Calculated properties

orthorhombic KAsBr4 in Pnna, No. 52 by DFT-HSE06 => calculated Eg^dir 3.91 eV
monoclinic LiN3 in C2/m, No. 12, gap: G0W0 by the Bethe-Salpeter equation (on r²SCAN's bands, from G0W0's gap) => calculated optical gap (first bright exciton, based on the G₀W₀ band gap) 6.93 eV